Calculated properties

ferroelectric orthorhombic HfO₂, C on the O site paired with Zr on the Hf site, charge +1, spin 1/2, on the O site with 4 Hf at a mean 2.18 Å, about C1 symmetry, nucleus: Hf with 6 O at 2.05 to 2.24 Å and 1 C at 2.36 Å, 2.36 Å from the atom with the most spin
functional: DD-PBE0 on HSE06 geometries
remark: the electron may be partly the host's own
net spin on the atom (in its Voronoi cell): 0.054 electrons

4H-SiC, Pt interstitial, 4H polytype, charge -1, spin 1/2, about C1 symmetry, nucleus: Si with 2 C at 1.81 to 1.85 Å, 1 Pt at 2.13 Å and 2 Si at 2.54 to 2.57 Å, with the most spin
functional: DD-PBE0 on HSE06 geometries
net spin on the atom (in its Voronoi cell): 0.318 electrons